We ran an optimally tuned hybrid (PBE-based) on Hf3O4F4 (Cmmm) and found that its tuned short-range Fock exchange fraction α is 29.6 % and its spread of the WF selected for tuning is 1.07 Å².
We ran DFT-PBEsol on hexacelsian (BaAl$_{2}$Si$_{2}$O$_{8}$) (P$\bar{3}$c1) and found that its formation enthalpy is -3.1 eV/atom. As measured, BaAl2Si2O8 (phase not stated) has a formation enthalpy of -4222.1 kJ/mol (298 K).